Calculated properties

We ran r2SCAN on Ru-site S at the coincidence interface of RuAl(110) on O-terminated α-quartz SiO2(0001) (Ru-site substitutional solute 0.2 Å off the interface plane, 1 solute per 1.26 nm², 10:6 surface-cell ratio, 0° in-plane rotation, SiO2 under 1.1% and -1% strain) (remark: not checked against measurements; an idealized interface, with no sites tried inside the SiO2; the partner has distorted; may not be fully relaxed; the host has moments that may be an artifact; the interface was relaxed in a higher electronic state; the solute relaxes over 1 Å off that site) and found that its E_seg relative to a substitutional site in bulk RuAl (negative if bound) is -3.76 eV.
When Ni in place of Al at the Σ = 9 (221) symmetric tilt grain boundary (tilt axis [1-10]) in CsCl-type RuAl (1 solute atom per 0.80 nm²) is calculated with r2SCAN (remark: not checked against measurements), the segregation energy at the most stable site, relative to a substitutional site in bulk RuAl (negative = favorable segregation) is -0.20 eV.